First-principles data

Q: What does r2SCAN meta-GGA give for BaZnPF(102) (P4/nmm) (outermost layer ZnF, subsurface Ba)?
A: The mean of the two principal surface stresses (tension positive) is 1.0 N/m.

Task: estimate the r2SCAN meta-GGA result for Ho₃Ag₄Sn₄(121) (Immm) (outermost layer Ag, subsurface Sn).
Answer: mean of the two principal surface stresses (tension positive) 1.3 N/m

Task: estimate the r2SCAN meta-GGA result for the (0001) surface of Hf4C3N (R-3m) (ending in half a plane of N over Hf).
Answer: mean of the two principal surface stresses (tension positive) -2.4 N/m

Task: estimate the r²SCAN+rVV10 result for Ba₂ZnSbP(100) (P2₁/m) (outermost layer P, subsurface Ba).
Answer: mean of the two principal surface stresses (tension positive) 0.8 N/m

Q: What does r2SCAN meta-GGA give for CuCd₂InS₄(001) (I4̄2m) (outermost layer half a plane of Cd, subsurface 2 S)?
A: The mean of the two principal surface stresses (tension positive) is 0.0 N/m.

Task: estimate the r2SCAN meta-GGA result for the (10-1) surface of Zr6C2O3N (C2/m) (ending in Zr6C2O3N over Zr6C2O3N).
Answer: mean of the two principal surface stresses (tension positive) 3.4 N/m

Task: estimate the r2SCAN meta-GGA result for the (100) surface of NiSi2 (Fm-3m) (ending in half a plane of Ni over 2 Si).
Answer: mean of the two principal surface stresses (tension positive) 1.4 N/m

Task: estimate the r2SCAN meta-GGA result for AgIrSbO₆(101̄0) (P3̄1c) (outermost layer half a plane of Ag₂O₄, subsurface IrSb).
Answer: mean of the two principal surface stresses (tension positive) -1.1 N/m